{"formula": "FeCrGeSe4", "sg": "P4122", "xc": "r2SCAN", "energy of formation [eV per atom]": -0.45}
{"formula": "Pd3SnSb2 (palladium tin antimonide)", "sg": "P21/m", "xc": "r2SCAN", "width of hyperbolic range [eV]": 0.00, "mean interband ε2 from 800 to 2500 nm": 42}
{"formula": "C14H15BrO4S", "sg": "P-1", "xc": "r2SCAN+rVV10", "mean Bader charge (C) [e]": 0.18, "mean Bader charge (H) [e]": 0.07, "mean Bader charge (O) [e]": -1.22, "mean Bader charge (S) [e]": 1.38, "mean Bader charge (Br) [e]": -0.11}
{"formula": "Sr3Rh7Sn2 intermetallic", "sg": "R-3m", "xc": "r2SCAN", "theoretical band gap [eV]": 0.00}
{"formula": "Sr3Rh2Sn4 intermetallic", "sg": "C2/m", "xc": "r2SCAN", "permittivity at 633 nm (ε1)": 0.67, "permittivity at 633 nm (ε2)": 15}
{"formula": "TiIr intermetallic", "sg": "Pm-3m", "xc": "r2SCAN", "density [g/cm³]": 13.3}
{"formula": "UAsSe4", "sg": "P2/m", "xc": "r2SCAN+rVV10", "field gradient Vzz (As) [×10²¹ V/m²]": 4.90, "field gradient's asymmetry (As)": 0.99, "quadrupole coupling size (As) [MHz]": 36.8, "highest NQR line (As) [MHz]": 21.2}
{"formula": "ordered ZrSn0.5Si0.5Te", "sg": "P-4m2", "xc": "r2SCAN", "electrons per atom (filled shells, Zr 4d)": 3.1, "band centre from the Fermi level (filled shells, Zr 4d) [eV]": -2.87, "electrons per atom (filled shells, Sn 5s)": 1.3, "band centre from the Fermi level (filled shells, Sn 5s) [eV]": -8.04, "electrons per atom (filled shells, Sn 5p)": 2.7, "band centre from the Fermi level (filled shells, Sn 5p) [eV]": -3.66}